Compound; Symmetry; Method; Near-Fermi-level density of states (DOS, window half-width ≈ 0.4 eV) [states/eV per atom]
VIrRh₂; P4/mmm; optB86b-vdW; 0.726